Calculated properties

InGeSe in R-3m, holes by r2SCAN with spin–orbit coupling (remark: The undoped crystal's own electrons and holes change the coefficient by 10 μV/K or more up to 10¹⁸ per cm³ at 600 K and up to 10¹⁹ at 900 K, and the second set's often at heavier doping and lower temperature too. Those values hang on the gap, and on giving electrons and holes the same relaxation time. r2SCAN usually makes a gap too narrow. HSE06 gives these bands a gap of 0.72 eV) -> Seebeck coefficient α for a doping density of 1e+18/cm³ at 900 K 57 uV/K, Seebeck coefficient α for a doping density of 1e+19/cm³ at 900 K 321 uV/K, Seebeck coefficient α for a doping density of 1e+20/cm³ at 900 K 161 uV/K, Seebeck coefficient α for a doping density of 1e+21/cm³ at 900 K 52 uV/K
CdInBr3 in Pnma by r2SCAN+rVV10 -> phonon contribution to the Helmholtz free energy (T = 50 K) 13 meV per atom, phonon contribution to the Helmholtz free energy (T = 100 K) 3 meV per atom, phonon contribution to the Helmholtz free energy (T = 200 K) -32 meV per atom, phonon contribution to the Helmholtz free energy (T = 298 K) -80 meV per atom, phonon contribution to the Helmholtz free energy (T = 600 K) -271 meV per atom, phonon contribution to the Helmholtz free energy (T = 1000 K) -583 meV per atom